DFT (r2SCAN) predicts that Mg2 Ru1 Zn1 (Imm2) has an electric field gradient V_zz at Ru of 6.54 ×10²¹ V/m², a η_Q(Ru) of 0.44, a magnitude of e²qQ/h at the Ru site of 72.7 MHz, a highest ν_NQR(Ru) of 21.1 MHz, an electric field gradient V_zz at Zn of 3.92 ×10²¹ V/m² and a η_Q(Zn) of 0.62.
DFT (r2SCAN) predicts that Ca6 H2 I1 N3 (P-3m1) has an electric field gradient V_zz at H of 0.008 ×10²¹ V/m², a η_Q(H) of 0.00, a magnitude of e²qQ/h at the H site of 0.0006 MHz, a highest ν_NQR(H) of 0.0004 MHz, an electric field gradient V_zz at I of 30.1 ×10²¹ V/m² and a η_Q(I) of 0.00.
DFT (r2SCAN) gives Bi1 Ca1 Pd2 (Pmmn) an electric field gradient V_zz at Ca of -1.75 ×10²¹ V/m², a η_Q(Ca) of 0.46, a magnitude of e²qQ/h at the Ca site of 1.72 MHz, a highest ν_NQR(Ca) of 0.361 MHz, an electric field gradient V_zz at Pd of 7.00 ×10²¹ V/m² and a η_Q(Pd) of 0.28.
DFT (r2SCAN) predicts that Hf1 Zn1 Zr6 (Pm-3) has an electric field gradient V_zz at Hf of 0.00 ×10²¹ V/m², an electric field gradient V_zz at Zr of 14.4 ×10²¹ V/m², a η_Q(Zr) of 0.13, a magnitude of e²qQ/h at the Zr site of 61.4 MHz, a highest ν_NQR(Zr) of 18.4 MHz and an electric field gradient V_zz at Zn of 0.00 ×10²¹ V/m².
DFT (r2SCAN) gives Ba1 Ga2 Pt2 Sc1 (P-3m1) an electric field gradient V_zz at Ba of -15.7 ×10²¹ V/m², a η_Q(Ba) of 0.00, a magnitude of e²qQ/h at the Ba site of 89.7 MHz, a highest ν_NQR(Ba) of 44.8 MHz, an electric field gradient V_zz at Sc of 0.90 ×10²¹ V/m² and a η_Q(Sc) of 0.00.
r2SCAN+rVV10 gives Fr2 Pt3 S4 (Fmmm) an electric field gradient V_zz at Fr of -13.0 ×10²¹ V/m², a η_Q(Fr) of 0.06, an electric field gradient V_zz at S of -4.01 ×10²¹ V/m², a η_Q(S) of 0.11, a magnitude of e²qQ/h at the S site of 6.73 MHz and a highest ν_NQR(S) of 3.37 MHz.
DFT (r2SCAN) gives Li2 S6 U1 V2 (C2/m) an electric field gradient V_zz at Li of -0.016 ×10²¹ V/m², a η_Q(Li) of 0.41, a magnitude of e²qQ/h at the Li site of 0.015 MHz, a highest ν_NQR(Li) of 0.008 MHz, an electric field gradient V_zz at V of -3.29 ×10²¹ V/m² and a η_Q(V) of 0.77.
r2SCAN+rVV10 gives Cs1 Hg1 Pr1 Se3 (Cmcm) an electric field gradient V_zz at Cs of 3.53 ×10²¹ V/m², a η_Q(Cs) of 0.00, a magnitude of e²qQ/h at the Cs site of 0.293 MHz and a highest ν_NQR(Cs) of 0.063 MHz.
r2SCAN+U+rVV10 gives Co1 I4 Rb1 Tl1 (P21/m) an electric field gradient V_zz at Rb of -2.33 ×10²¹ V/m², a η_Q(Rb) of 0.45, a magnitude of e²qQ/h at the Rb site of 7.52 MHz, a highest ν_NQR(Rb) of 3.88 MHz, an electric field gradient V_zz at Tl of -3.74 ×10²¹ V/m² and a η_Q(Tl) of 0.14.
DFT (r2SCAN) predicts that Cu1 Ir1 Zn1 (P3m1) has an electric field gradient V_zz at Cu of -1.05 ×10²¹ V/m², a η_Q(Cu) of 0.00, a magnitude of e²qQ/h at the Cu site of 5.60 MHz, a highest ν_NQR(Cu) of 2.80 MHz, an electric field gradient V_zz at Zn of -6.36 ×10²¹ V/m² and a η_Q(Zn) of 0.00.
DFT (r2SCAN) gives Ca1 Pd1 Si2 Zn1 (I-4m2) an electric field gradient V_zz at Ca of 0.51 ×10²¹ V/m², a η_Q(Ca) of 0.00, a magnitude of e²qQ/h at the Ca site of 0.499 MHz, a highest ν_NQR(Ca) of 0.107 MHz, an electric field gradient V_zz at Pd of -1.41 ×10²¹ V/m² and a η_Q(Pd) of 0.00.
DFT (r2SCAN) gives Sr2Zn4AlGe3 (P-4m2) an electric field gradient V_zz at Sr of 2.54 ×10²¹ V/m², a η_Q(Sr) of 0.72, a magnitude of e²qQ/h at the Sr site of 18.8 MHz, a highest ν_NQR(Sr) of 2.99 MHz, an electric field gradient V_zz at Al of -3.53 ×10²¹ V/m² and a η_Q(Al) of 0.00.